r2SCAN+rVV10 run on silanol-terminated SiO2(101) in the α-cristobalite structure, α_OH = 4.9 OH/nm² (single silanols only), reaction O-Mn(C5H5)* + N2H4 → O-Mn(NHNH2)* + CpH (co-reactant's ligand exchange; following O-H* + MnCp2 → O-Mn(C5H5)* + CpH; the grafted Mn is bonded to one O and one OH of the surface), 1.63 nm² cell (remark: the reference surface isn't in its lowest form) finished: ZPE(TS) − ZPE(adsorbed state) = -0.16 eV, zero-point energy correction to the transition-state energy relative to the separated reactants = -0.07 eV, change in zero-point energy on adsorption, before reaction = 0.09 eV